Calculated properties

Formula & Case & Functional & Remark & Solution energy (taking up bixbyite Lu2O3 and giving off monoclinic HfO2) [eV per Lu] & Absolute change on doping in the vacuum-level difference between the two faces [eV] \\
\hline
freestanding HfO$_{2}$ membrane with (101) faces and 6 cation layers, derived from the tetragonal P42/nmc polymorph & indexed with a = 3.6 Å, b = 3.6 Å, c = 5.2 Å, clean slab, 2 Hf replaced by Lu in the middle layers, with 1 O vacancy, per 45 Å² cell & r2SCAN on r2SCAN+rVV10 geometries & not checked against measurements; includes the doped film's leaving its phase & -0.510 & 0.23 \\